Calculated properties

r²SCAN+U run on Sr2Pb2HoCu3O8 (space group P21/c) finished: Cu 3d orbital occupancy per atom = 9.4, barycentre of the filled part of the Cu 3d band referenced to the valence band edge Ev = -3.38 eV, O 2p orbital occupancy per atom = 5.1, barycentre of the filled part of the O 2p band referenced to the valence band edge Ev = -2.81 eV
r²SCAN run on Al2Sc2Zn (space group P4/mbm) finished: real part of the dielectric constant at a wavelength of 633 nm = -3.0, optical dielectric constant (imaginary part, 633 nm) = 22